DFT results

1. O-deficient site (V_O) with added H close to the a-La2O3/a-SiO2 interface, 6.0 Å into the amorphous SiO2 from interface 1: HISS (remark: one site in one model; the passivant doesn't stay bonded at the defect; includes a wider rearrangement of the stack; its depth differs with its charge; not checked against measurements) binding energy (positive if bound) relative to a free H atom (Fermi level at the VBM of amorphous La2O3) 7.64 eV
2. magnesium on the gallium site with added hydrogen near the interface of a-HfO2 on a-InGaZnO4, 3.1 Å into the amorphous InGaZnO4 from interface 1: r²SCAN (remark: one site in one model; its depth differs with its charge; not checked against measurements) binding energy (positive if bound) relative to a free H atom (Fermi level at the VBM of amorphous InGaZnO4) 5.03 eV